C8H5BrN2S (P-1) was studied in r2SCAN+rVV10, where its theoretical least direct gap equals 2.62 eV.

Within r2SCAN+U, FeCrV2O8 (C2/m) is found to have a nearest neighbours (V–O) of 1.66 Å, a nearest neighbours (Cr–O) of 1.91 Å and a nearest neighbours (Fe–O) of 1.91 Å.

orthorhombic Cu2GeSe3 was studied in r2SCAN meta-GGA, where its resistivity times mean free path along worst axis equals 277 ×10⁻¹⁶ Ω m².

V6MnSi (Pm-3) was studied in r2SCAN meta-GGA, where its nearest neighbours (V–V) equals 2.31 Å, its nearest neighbours (V–Mn) equals 2.61 Å and its nearest neighbours (V–Si) equals 2.62 Å.

PdMgSr (Pnma) was studied in r2SCAN meta-GGA, where its volume equals 24.9 Å³ per atom.

Within HSE06 hybrid DFT, Mn2Ba2O5 (Pbam) is found to have a theoretical least direct gap of 2.97 eV.

PuSc2K2S6 (C2/m) was studied in r2SCAN+rVV10, where its mean electron effective mass equals 7.80 electron masses.

Within r2SCAN meta-GGA, Ga5IrU (P4/mmm) is found to have a resistivity times mean free path along worst axis of 125 ×10⁻¹⁶ Ω m².

Within HSE06 hybrid DFT, WSrON2 (Pmc2_1) is found to have a theoretical band gap of 1.18 eV.

Within r2SCAN meta-GGA, Au2AgSb (Pmc21) is found to have a mean Bader charge (Au) of -0.34 e, a mean Bader charge (Ag) of 0.19 e and a mean Bader charge (Sb) of 0.48 e.

Within r2SCAN meta-GGA, Bi3NaO4At2 (Amm2) is found to have a mean electron effective mass of 0.39 electron masses.

Within r2SCAN meta-GGA, 2-MnP4 is found to have an elastic constant (C44) of 95.4 GPa, an elastic constant (C55) of 114 GPa, an elastic constant (C66) of 173 GPa, an elastic constant (C14) of -5.3 GPa, an elastic constant (C15) of -15.3 GPa and an elastic constant (C16) of 7.0 GPa.